α-Al2O3 (space group R-3c), As on O's site, net spin 0 μB at charge +3 and 1 μB at charge +2, in a metastable form at charge +3
functional: HISS + one-dimensional multiphonon theory with HSE06 coupling
remark: it has rearranged away from the named sites; one charge is never the lowest (negative U); the repulsion is overstated; such values missed their lab check badly, and real capture can be far faster
direct multiphonon hole capture cross-section at 300 K, charge state +2: 2.1e-24 cm²

diamond cubic Si (space group Fd-3m), interstitial N next to interstitial O, net spin 0 μB at charge +1 and 1 μB at charge 0
functional: HSE06 + one-dimensional multiphonon theory
remark: one charge is never the lowest (negative U); one vibration describes it poorly; from an extrapolated curve; other routes probably dominate; such values missed their lab check badly, and real capture can be far faster
σn (direct multiphonon, 300 K, q = +1): 1.8e-16 cm²
σn (direct multiphonon, 150 K, q = +1): 4.3e-19 cm²
σn (direct multiphonon, 450 K, q = +1): 1.2e-15 cm²
direct multiphonon electron capture coefficient at 300 K for the defect in charge state +1: 3.7e-09 cm³/s
activation energy of the electron capture cross-section near 300 K, charge state +1: 0.15 eV

2H-AlN, O at an interstitial site (O_i), net spin 1 μB at charge -1 and 0 μB at charge -2, in a metastable form at charge -1
functional: HISS + one-dimensional multiphonon theory with HSE06 coupling
remark: one charge is never the lowest (negative U); such values missed their lab check badly, and real capture can be far faster
σn (direct multiphonon, 300 K, q = -1): 1.3e-22 cm²

4H-SiC, P incorporated on the C sublattice paired with H at an interstitial site (P_C–H_i), on the quasi-cubic site of C, net spin 1 μB at charge +1 and 0 μB at charge 0, in a metastable form at charge +1
functional: r²SCAN + one-dimensional multiphonon theory with HSE06 coupling
remark: one charge is never the lowest (negative U); other routes probably dominate; such values missed their lab check badly, and real capture can be far faster
σn (direct multiphonon, 300 K, q = +1): 8.1e-23 cm²

HfZrO4 (space group Pc), S on O's site, on the O site with 2 Hf + 1 Zr neighbours at a mean 2.11 Å, net spin 0 μB at charge +2 and 1 μB at charge +1, in a metastable form at charge +1
functional: HSE06 + one-dimensional multiphonon theory
remark: a lower electronic state was found; one charge is never the lowest (negative U); the carrier changes its orbital on the way; one vibration describes it poorly; the host also self-traps holes; such values missed their lab check badly, and real capture can be far faster
direct multiphonon hole capture cross-section at 300 K, charge state +1: 8.4e-17 cm²
direct multiphonon hole capture cross-section at 150 K, charge state +1: 2.8e-17 cm²
direct multiphonon hole capture cross-section at 450 K, charge state +1: 1.3e-16 cm²
hole capture coefficient Cp at 300 K by direct multiphonon capture, initial charge state +1: 6.2e-10 cm³/s
thermal activation energy of σp near 300 K, hole capture by the defect in charge state +1: 0.03 eV

monoclinic ZrO2 (space group P2_1/c), Zn incorporated on the Zr sublattice (Zn_Zr), net spin 2 μB at charge +2 and 1 μB at charge +1
functional: HSE06 + one-dimensional multiphonon theory
remark: the same atoms are lower as another defect; one charge is never the lowest (negative U); the host also self-traps holes; from an extrapolated curve; such values missed their lab check badly, and real capture can be far faster
direct multiphonon hole capture cross-section at 300 K, charge state +1: 1.5e-17 cm²
direct multiphonon hole capture cross-section at 150 K, charge state +1: 1.2e-18 cm²
direct multiphonon hole capture cross-section at 450 K, charge state +1: 4.9e-17 cm²
hole capture coefficient Cp at 300 K by direct multiphonon capture, initial charge state +1: 9.5e-11 cm³/s
thermal activation energy of σp near 300 K, hole capture by the defect in charge state +1: 0.08 eV

zinc blende GaAs, Si incorporated on the As sublattice paired with a vacant Ga site (Si_As–Va_Ga), net spin 1 μB at charge -1 and 0 μB at charge -2
functional: HSE06 + one-dimensional multiphonon theory
remark: one charge is never the lowest (negative U); from an extrapolated curve; other routes probably dominate; such values missed their lab check badly, and real capture can be far faster
direct multiphonon hole capture cross-section at 300 K, charge state -2: 3.5e-17 cm²
direct multiphonon hole capture cross-section at 150 K, charge state -2: 1.2e-18 cm²
direct multiphonon hole capture cross-section at 450 K, charge state -2: 3.4e-16 cm²
hole capture coefficient Cp at 300 K by direct multiphonon capture, initial charge state -2: 5.4e-10 cm³/s
thermal activation energy of σp near 300 K, hole capture by the defect in charge state -2: 0.15 eV

monoclinic HfO2 (space group P2_1/c), C incorporated on the O sublattice paired with Sn incorporated on the Hf sublattice (C_O–Sn_Hf), on the O site with 3 Hf neighbours at a mean 2.08 Å, net spin 1 μB at charge +3 and 0 μB at charge +2
functional: r²SCAN + one-dimensional multiphonon theory with HSE06 coupling
remark: it has rearranged away from the named sites; one charge is never the lowest (negative U); the host also self-traps holes; the repulsion is overstated; depends on where the coupling is taken; such values missed their lab check badly, and real capture can be far faster
direct multiphonon hole capture cross-section at 300 K, charge state +2: 3.5e-22 cm²

alpha-quartz SiO2 (space group P3_221), Zr incorporated on the Si sublattice paired with H at an interstitial site (Zr_Si–H_i), net spin 0 μB at charge +1 and 1 μB at charge 0
functional: r²SCAN + one-dimensional multiphonon theory with HSE06 coupling
remark: one charge is never the lowest (negative U); from an extrapolated curve; near or past the s-wave limit, so it only shows fast capture; depends on where the coupling is taken; such values missed their lab check badly, and real capture can be far faster
σn (direct multiphonon, 300 K, q = +1): 1.4e-13 cm²

rhombohedral LaAlO3 (space group R-3c), Mn incorporated on the Al sublattice (Mn_Al), net spin 3 μB at charge +1 and 4 μB at charge 0
functional: DD-r²SCAN + one-dimensional multiphonon theory with HSE06 coupling
remark: the carrier changes its orbital on the way; from an extrapolated curve; other routes probably dominate; such values missed their lab check badly, and real capture can be far faster
σn (direct multiphonon, 300 K, q = +1): 1.2e-22 cm²

InGaZnO4 (space group P2/m), Hf incorporated on the In sublattice paired with a vacant Ga site (Hf_In–Va_Ga), with its cations ordered, on the In site with 6 O neighbours at a mean 2.19 Å, net spin 1 μB at charge -1 and 0 μB at charge -2
functional: DD-r²SCAN + one-dimensional multiphonon theory with HSE06 coupling
remark: from an extrapolated curve; such values missed their lab check badly, and real capture can be far faster
direct multiphonon hole capture cross-section at 300 K, charge state -2: 2.7e-16 cm²

α-GaN, Li incorporated on the Ga sublattice paired with Be at an interstitial site (Li_Ga–Be_i), net spin 1 μB at charge +1 and 0 μB at charge 0
functional: r²SCAN + one-dimensional multiphonon theory with HSE06 coupling
remark: it has rearranged away from the named sites; the same atoms are lower as another defect; one charge would lose its carrier to a band; depends on the cell's size; such values missed their lab check badly, and real capture can be far faster
direct multiphonon hole capture cross-section at 300 K, charge state 0: 3e-17 cm²

bixbyite In2O3, Y incorporated on the In sublattice (Y_In), on the In site with 6 O neighbours at a mean 2.19 Å, net spin 1 μB at charge +1 and 0 μB at charge 0
functional: DD-r²SCAN + one-dimensional multiphonon theory with HSE06 coupling
remark: other routes probably dominate; such values missed their lab check badly, and real capture can be far faster
σn (direct multiphonon, 300 K, q = +1): 1.7e-23 cm²

tetragonal GeO2, Y incorporated on the Ge sublattice (Y_Ge), net spin 2 μB at charge +1 and 1 μB at charge 0
functional: HSE06 + one-dimensional multiphonon theory
remark: the carrier changes its orbital on the way; from an extrapolated curve; such values missed their lab check badly, and real capture can be far faster
direct multiphonon hole capture cross-section at 300 K, charge state 0: 7.9e-18 cm²
direct multiphonon hole capture cross-section at 150 K, charge state 0: 1.4e-19 cm²
direct multiphonon hole capture cross-section at 450 K, charge state 0: 5.3e-17 cm²
hole capture coefficient Cp at 300 K by direct multiphonon capture, initial charge state 0: 8.2e-11 cm³/s
thermal activation energy of σp near 300 K, hole capture by the defect in charge state 0: 0.14 eV

diamond-cubic Ge, lattice vacancy paired with Li at an interstitial site (Va_Ge–Li_i), net spin 1 μB at charge -2 and 0 μB at charge -3
functional: r²SCAN + one-dimensional multiphonon theory with HSE06 coupling
remark: less sure for a partly filled level; the carrier changes its orbital on the way; depends on the cell's size; from an extrapolated curve; other routes probably dominate; such values missed their lab check badly, and real capture can be far faster
direct multiphonon hole capture cross-section at 300 K, charge state -3: 2.9e-23 cm²

C (space group Fd-3m), N on C's site next to a vacancy of C, net spin 0 μB at charge +1 and 1 μB at charge 0
functional: HSE06 + one-dimensional multiphonon theory
remark: may be a broken-symmetry spin state; other routes probably dominate; such values missed their lab check badly, and real capture can be far faster
direct multiphonon hole capture cross-section at 300 K, charge state 0: 1.1e-20 cm²
direct multiphonon hole capture cross-section at 150 K, charge state 0: 1.2e-20 cm²
direct multiphonon hole capture cross-section at 450 K, charge state 0: 1.6e-20 cm²
hole capture coefficient Cp at 300 K by direct multiphonon capture, initial charge state 0: 1.6e-13 cm³/s
thermal activation energy of σp near 300 K, hole capture by the defect in charge state 0: 0.01 eV